Simulation summary

With DFT (PBE), we obtain for AlBNAs (No. 156) (remark: doubtful: it includes the strain energy of another functional's geometry) a formation energy of 0.07 eV/atom.
Calculations on GaAl3P2Sb2 (P-4m2) (+1% biaxial strain in the (001) plane) with DFT (PBE) yield an effective mass of electrons of 0.14 m_0.